With r²SCAN+U+rVV10, we obtain for CsRbFe2I8 (C2/m) a computed band gap Eg of 1.4 eV.

Calculations on La6AgN3 (P21/m) with r²SCAN+rVV10 yield a computed band gap Eg of 0.0 eV.

Calculations on LiWBr6 (C2/m) with HSE06 yield a computed band gap Eg of 1.3 eV.

With HSE06, we obtain for RbMnPaSe3 (Cmcm) a computed band gap Eg of 0.0 eV.